1. short-circuited Mo(110)/HfO2(001)/Mo(110) capacitor with a polar Pca2_1 film, 8 cation planes thick, bcc Mo strained to fit the film, abrupt single-domain model, polarization counted from cubic fluorite, with 1/2 O removed and 1/2 N added for each outermost cation at its top interface, polarized away from the top interface: PBEsol with a finer k-mesh on r2SCAN+rVV10 geometries (remark: not checked against measurements; includes any change in the interface's reconstruction) energy change from the stoichiometric interface (relative to O2 and N2 at 0 K, uncorrected) 1.95 eV per O replaced
2. a shorted capacitor of polar (Pca21) Hf0.5Zr0.5O2 (001) between Ta-ended TaN(111) electrodes, 8 cation planes thick, ordered alloy, rock-salt TaN strained to fit the film, abrupt single-domain model, polarization counted from cubic fluorite, with 1/2 O removed and 1/2 N added for each outermost cation at its top interface, polarized toward the top interface: LDA on r2SCAN+rVV10 geometries (remark: not checked against measurements; an electrode reconstructed; an electrode reconstructed in the reference capacitor; includes any change in the interface's reconstruction) energy change from the stoichiometric interface (relative to O2 and N2 at 0 K, uncorrected) 2.10 eV per O replaced